First-principles data

thermal ALD of Mo on Mo(110) from Mo(N(CH3)2)4, then NH3, then H2, doses: 10 Pa for 2 s then 100 Pa for 10 s then 100 Pa for 10 s, with 5 s purges | a mean-field microkinetic model on rev-vdW-DF2 (worse than guessing on published processes) (remark: this model missed its lab check; the model has no sink for the precursor's carbon, so any that stays limits growth; saturation is unsure, as dense layers rebuild the surface; no growth of Mo, with solid C favoured; that may be false, as this functional puts deposition too far uphill) | net Mo growth per cycle at 100 °C 0.00 atoms/nm² | net Mo growth per cycle at 200 °C 0.00 atoms/nm²